{"formula": "ordered Cd0.5Zn0.5Cl2", "sg": "C2/m, no. 12", "case": "+3% shear, axes [010] and [001]", "xc": "HSE06@PBE", "computed bandgap energy [eV]": 4.97}
{"formula": "lithium hexafluorostannate", "sg": "P-31m, no. 162", "xc": "PBE+D3(BJ)", "computed bandgap energy [eV]": 4.62}
{"formula": "Li2MgI4", "sg": "P-42m", "xc": "HSE06", "computed bandgap energy [eV]": 4.66}
{"formula": "Cs2GeCl3I3", "sg": "R3m, no. 160", "xc": "HSE06", "computed bandgap energy [eV]": 1.09}
{"formula": "potassium fluoride", "case": "free-standing 2D crystal", "xc": "WC", "computed bandgap energy [eV]": 5.26}
{"formula": "CuAlS2", "sg": "I-42d", "case": "on the lattice of CuAlSe2", "xc": "PBE", "computed bandgap energy [eV]": 0.74, "experiment": "unstrained CuAlS2 (chalcopyrite, I-42d): band gap 3.5 eV"}
{"formula": "dyscrasite (Ag3Sb)", "sg": "Pmm2, no. 25", "case": "+1.6% [100] uniaxial strain", "xc": "PBE", "computed bandgap energy [eV]": 0.00, "experiment": "unstrained Ag3Sb (phase not stated): band gap 0 eV (metallic, no gap)"}
{"formula": "Rb5AuSb2", "sg": "R-3m", "xc": "PBE", "computed bandgap energy [eV]": 0.63}
{"formula": "Pt3NiAl4", "sg": "R3", "case": "-1.2% biaxial strain in the (0001) plane", "xc": "PBEsol", "computed bandgap energy [eV]": 0.00}
{"formula": "ordered Sn0.5Ge0.5Bi2Te4", "case": "free-standing 2D crystal, uniaxially strained by +1% along a shortest lattice vector", "xc": "HSE06", "computed bandgap energy [eV]": 0.97}
{"formula": "Sc4Fe2InAl", "sg": "Pmmm", "xc": "revPBE", "computed bandgap energy [eV]": 0.00}
{"formula": "KLaHf2O6", "sg": "Fm-3m", "case": "at 3 GPa", "xc": "r2SCAN", "computed bandgap energy [eV]": 3.26}
{"formula": "W3MoS6Te2", "sg": "Pm", "xc": "GLLB-SC", "computed bandgap energy [eV]": 1.06}
{"formula": "SbTe", "sg": "P-3m1, no. 164", "xc": "r2SCAN", "computed bandgap energy [eV]": 0.00}
{"formula": "Ba2HfTaO6", "sg": "P4/mmm, no. 123", "case": "-1.2% [001] uniaxial strain", "xc": "r2SCAN", "computed bandgap energy [eV]": 0.00}
{"formula": "Si2P2O", "sg": "Cmc21, no. 36", "case": "(001) biaxial strain, ε = +1%", "xc": "HSE06", "computed bandgap energy [eV]": 2.34}
{"formula": "h-BN", "sg": "P63/mmc", "case": "-3% biaxial strain in the (0001) plane, other dimensions held", "xc": "mBJ", "computed bandgap energy [eV]": 5.63, "experiment": "unstrained BN (hexagonal (h-BN), P63/mmc): band gap 5.8 eV (reflection)"}
{"formula": "SnSiO4", "sg": "Cmmm", "case": "+0.75% biaxial strain in the (001) plane", "xc": "HSE06@PBE", "computed bandgap energy [eV]": 3.54}
{"formula": "PbHf2W2S6", "sg": "P4/mmm, no. 123", "xc": "revPBE", "computed bandgap energy [eV]": 0.00}
{"formula": "Au2P3", "sg": "C2/m, no. 12", "case": "at 3 GPa", "xc": "PW91", "computed bandgap energy [eV]": 0.00}
{"formula": "alpha-quartz silica", "sg": "P3121, no. 152", "xc": "GW (G0W0@PBE)", "computed bandgap energy [eV]": 8.83, "experiment": "band gap 9.0 eV (quartz, approximate)"}
{"formula": "HfMoS4", "sg": "P-6m2, no. 187", "case": "in the WMoS4 lattice", "xc": "PBE+D3(BJ)", "computed bandgap energy [eV]": 0.00}
{"formula": "MgZn3S2Se2", "sg": "P3m1", "xc": "HSE06", "computed bandgap energy [eV]": 2.56}
{"formula": "ordered K0.5Rb0.5MnF3", "sg": "Fm-3m, no. 225", "case": "(001) biaxial strain, ε = +1.5%", "xc": "PBE", "computed bandgap energy [eV]": 2.48}